rev-vdW-DF2 gives an ordered monolayer of the sulfonic acid C8H18O3S (R-SO3H → RSO3* + ½ H2, R = octyl) on Rh(111) (clean surface) (molecules packed at 4.02 per nm², 1 to a cell) (remark: not checked against measurements) a reaction energy per molecule (from the uncoated surface and the gas, negative if favourable) of -1.70 eV, a reaction energy per area (from the uncoated surface and the gas, negative if favourable) of -6.8 eV/nm² and a work function of the uncoated surface of 5.46 eV.
BEEF-vdW on rev-vdW-DF2 geometries gives an ordered monolayer of the carboxylic acid C12H25NO2 (R-COOH → RCOO* + ½ H2, R = 11-aminoundecyl) on Ta(110) (clean surface) (molecules packed at 3.72 per nm², 2 to a cell) (remark: not checked against measurements; a carboxylate has bent over, and binds through its carbon too) a reaction energy per molecule (from the uncoated surface and the gas, negative if favourable) of -3.71 eV.
rev-vdW-DF2 gives an ordered monolayer of the alcohol C18H38O (R-OH → RO* + ½ H2, R = octadecyl) on Cu(100) (clean surface) (molecules packed at 5.26 per nm², 2 to a cell) (remark: not checked against measurements) a reaction energy per molecule (from the uncoated surface and the gas, negative if favourable) of -1.87 eV, a reaction energy per area (from the uncoated surface and the gas, negative if favourable) of -9.8 eV/nm² and a work function of the uncoated surface of 4.83 eV.
rev-vdW-DF2 gives an ordered monolayer of the sulfonic acid C8H18O3S (R-SO3H → RSO3* + H*, R = octyl, H* on a surface anion) on bare wurtzite ZnO(10-10) (3.98 molecules per nm², 2 per cell) (remark: not checked against measurements) a reaction energy per molecule (from the uncoated surface and the gas, negative if favourable) of -3.10 eV and a reaction energy per area (from the uncoated surface and the gas, negative if favourable) of -12.3 eV/nm².
rev-vdW-DF2 predicts that an ordered monolayer of the carboxylic acid C19H38O2 (R-COOH → RCOO* + H*, R = octadecyl, H* on a surface anion) on clean AlN(10-10) (molecules packed at 3.24 per nm², 1 to a cell) (remark: not checked against measurements) has a reaction energy per molecule (from the uncoated surface and the gas, negative if favourable) of -5.91 eV and a reaction energy per area (from the uncoated surface and the gas, negative if favourable) of -19.2 eV/nm².
optB88-vdW on rev-vdW-DF2 geometries predicts that an ordered monolayer of the carboxylic acid C7H5F9O2 (R-COOH → RCOO* + ½ H2, R = 1H,1H,2H,2H-perfluorohexyl) on bare NiAl(110) (2.47 molecules per nm², 2 per cell) (remark: not checked against measurements) has a reaction energy per molecule (from the uncoated surface and the gas, negative if favourable) of -2.22 eV.
BEEF-vdW on rev-vdW-DF2 geometries gives an ordered monolayer of the carboxylic acid C8H8O2 (R-COOH → RCOO* + ½ H2, R = benzyl) on Ru(0001) (clean surface) (molecules packed at 3.97 per nm², 2 to a cell) (remark: not checked against measurements) a reaction energy per molecule (from the uncoated surface and the gas, negative if favourable) of -1.34 eV and a work function of the uncoated surface of 5.24 eV.
optB88-vdW on rev-vdW-DF2 geometries gives an ordered monolayer of the phosphonic acid C6H2F5O3P (R-PO(OH)2 → RPO3H* + ½ H2, R = pentafluorophenyl) on bare RuAl(110) (3.99 molecules per nm², 2 per cell) (remark: not checked against measurements; r2SCAN+rVV10's magnetism here may be an artefact) a reaction energy per molecule (from the uncoated surface and the gas, negative if favourable) of -2.67 eV.
BEEF-vdW on rev-vdW-DF2 geometries predicts that an ordered monolayer of the phosphonic acid C4H11O3P (R-PO(OH)2 → RPO3* + H2, R = butyl) on bare Ag(111) (3.97 molecules per nm², 2 per cell) (remark: not checked against measurements) has a reaction energy per molecule (from the uncoated surface and the gas, negative if favourable) of 0.42 eV and a work function of the uncoated surface of 4.67 eV.
BEEF-vdW on rev-vdW-DF2 geometries predicts that an ordered monolayer of the thiol C4H10S (R-SH → RS* + ½ H2, R = butyl) on clean Ta-terminated θ-TaN(0001) (molecules packed at 4.48 per nm², 1 to a cell) (remark: not checked against measurements; the uncoated surface has a lower, rebuilt form) has a reaction energy per molecule (from the uncoated surface and the gas, negative if favourable) of -2.73 eV.
optB88-vdW on rev-vdW-DF2 geometries predicts that an ordered monolayer of the carboxylic acid C13H23F3O2 (R-COOH → RCOO* + ½ H2, R = 12,12,12-trifluorododecyl) on bare Ni(111) (3.85 molecules per nm², 1 per cell) (remark: not checked against measurements) has a reaction energy per molecule (from the uncoated surface and the gas, negative if favourable) of -2.31 eV.
rev-vdW-DF2 gives an ordered monolayer of the carboxylic acid C13H26O2 (R-COOH → RCOO* + H*, R = dodecyl, H* on a surface anion) on bare MgO(100) (4.55 molecules per nm², 2 per cell) (remark: not checked against measurements) a reaction energy per molecule (from the uncoated surface and the gas, negative if favourable) of -2.41 eV and a reaction energy per area (from the uncoated surface and the gas, negative if favourable) of -10.9 eV/nm².
optB88-vdW on rev-vdW-DF2 geometries predicts that an ordered monolayer of the phosphonic acid C12H27O3P (R-PO(OH)2 → RPO3H* + ½ H2, R = dodecyl) on clean ZrN(100) (molecules packed at 3.82 per nm², 2 to a cell) (remark: not checked against measurements) has a reaction energy per molecule (from the uncoated surface and the gas, negative if favourable) of -5.44 eV.
optB88-vdW on rev-vdW-DF2 geometries gives an ordered monolayer of the thiol C8H18S (R-SH → RS* + ½ H2, R = octyl) on bare Nb(110) (4.34 molecules per nm², 1 per cell) (remark: not checked against measurements) a reaction energy per molecule (from the uncoated surface and the gas, negative if favourable) of -3.54 eV.
optB88-vdW on rev-vdW-DF2 geometries gives an ordered monolayer of the carboxylic acid C7H5F9O2 (R-COOH → RCOO* + ½ H2, R = 1H,1H,2H,2H-perfluorohexyl) on bare Au(111) (2.75 molecules per nm², 1 per cell) (remark: not checked against measurements; without the herringbone reconstruction) a reaction energy per molecule (from the uncoated surface and the gas, negative if favourable) of -0.41 eV.
BEEF-vdW on rev-vdW-DF2 geometries gives an ordered monolayer of the phosphonic acid C11H25O4P (R-PO(OH)2 → RPO3H* + H*, R = 11-hydroxyundecyl, H* on a surface anion) on clean GaN(10-10) (molecules packed at 2.43 per nm², 2 to a cell) (remark: not checked against measurements; protons moved, so the layer isn't quite the equation's product) a reaction energy per molecule (from the uncoated surface and the gas, negative if favourable) of -5.28 eV.